Calculated properties

Zr$_{3}$SiC$_{4}$ in P-43m was studied in DFT (PBEsol), where its crystallographic density D$_{x}$ equals 4.990 g/cm³, its average nearest-neighbour interatomic distance equals 2.033 Å, its lattice constant a equals 4.883 Å and its average of the 4 shortest interatomic distances from the Zr site equals 2.175 Å.

InAgSi2O6 in I-42m was studied in DFT (r2SCAN), where its crystallographic density D$_{x}$ equals 6.787 g/cm³, its average nearest-neighbour interatomic distance equals 1.913 Å, its lattice constant a equals 5.028 Å, its unit-cell edge length c equals 7.256 Å and its average of the 6 shortest interatomic distances from the Si site equals 1.819 Å.

Within DFT (PBE), FePt$_{3}$Pd$_{2}$ in Pmmm is found to have a crystallographic density D$_{x}$ of 15.77 g/cm³, an average nearest-neighbour interatomic distance of 2.721 Å, a lattice constant a of 2.769 Å, a lattice constant b of 3.878 Å, a unit-cell edge length c of 16.75 Å and an average of the 12 shortest interatomic distances from the Pd site of 2.781 Å.

Within PBE+D3(BJ), ordered Mo$_{0.5}$W$_{0.5}$Se$_{2}$ in P-6m2 is found to have a crystallographic density D$_{x}$ of 8.320 g/cm³, an average nearest-neighbour interatomic distance of 2.532 Å, a lattice constant a of 3.280 Å, a unit-cell edge length c of 12.76 Å and an average of the 6 shortest interatomic distances from the Mo site of 2.528 Å.

Na$_{6}$ZnTl$_{2}$ in C2/m was studied in DFT (PBEsol), where its crystallographic density D$_{x}$ equals 3.926 g/cm³, its average nearest-neighbour interatomic distance equals 3.005 Å, its lattice constant a equals 9.400 Å, its lattice constant b equals 5.446 Å, its unit-cell edge length c equals 10.63 Å and its angle β between the conventional lattice vectors a and c equals 108.0 °.

MoNbCN in Pm was studied in DFT (r2SCAN), where its crystallographic density D$_{x}$ equals 8.376 g/cm³, its average nearest-neighbour interatomic distance equals 2.176 Å, its lattice constant a equals 5.188 Å, its lattice constant b equals 2.991 Å, its unit-cell edge length c equals 5.749 Å and its angle β between the conventional lattice vectors a and c equals 107.2 °.

Within DFT (PBEsol), NaBaZrBiO6 in F-43m (-0.5% biaxial strain in the (001) plane) is found to have a crystallographic density D$_{x}$ of 6.490 g/cm³, an average nearest-neighbour interatomic distance of 2.236 Å, a shortest O–neighbor distance in the first coordination shell of 2.057 Å, a maximum first-shell O–neighbour separation r$_{max}$ of 2.092 Å and an out-of-plane strain ε$_{⊥}$ for the (001) orientation of 0.225 %.

Within DFT (PBE), cubic calcium titanate in Pm-3m is found to have a crystallographic density D$_{x}$ of 3.858 g/cm³, an average nearest-neighbour interatomic distance of 2.102 Å, a lattice constant a of 3.882 Å and an average of the 12 shortest interatomic distances from the Ca site of 2.745 Å. Measurements on it find a = 3.897 Å (cubic perovskite, high-temperature phase, above 1634 K). Measurements on CaTiO3 (perovskite, Pnma) find a density of 4 g/cm³ (specific gravity).

Within DFT (PBEsol), spinel CdIn2O4 in Fd-3m is found to have a crystallographic density D$_{x}$ of 6.947 g/cm³, an average nearest-neighbour interatomic distance of 2.188 Å, a lattice constant a of 9.191 Å and an average of the 4 shortest interatomic distances from the Cd site of 2.193 Å. In the lab, it shows a density of 6.92 g/cm³ (spinel, powder) and a = 9.165 Å (spinel).

Within DFT (PBE), Pb$_{2}$NbZrO$_{6}$ in Fm-3m ([110] axis strained uniaxially by +0.5%) is found to have a crystallographic density D$_{x}$ of 8.141 g/cm³, an average nearest-neighbour interatomic distance of 2.211 Å, a shortest Nb–neighbor distance in the first coordination shell of 2.023 Å, a maximum first-shell Nb–neighbour separation r$_{max}$ of 2.026 Å and a strain averaged over the two transverse directions of -0.205 %.

Within DFT (PBEsol), Fe$_{2}$CoPt in Pmmm is found to have a crystallographic density D$_{x}$ of 12.48 g/cm³, an average nearest-neighbour interatomic distance of 2.494 Å, a lattice constant a of 2.641 Å, a lattice constant b of 3.518 Å, a unit-cell edge length c of 5.239 Å and an average of the 12 shortest interatomic distances from the Pt site of 2.617 Å.

Within rev-vdW-DF2, In$_{2}$Al$_{4}$N$_{5}$Sb in P3m1 is found to have a crystallographic density D$_{x}$ of 5.052 g/cm³, an average nearest-neighbour interatomic distance of 2.026 Å, a lattice constant a of 3.200 Å, a unit-cell edge length c of 19.62 Å and a mean radius of the first coordination shell around the antimony site of 2.764 Å.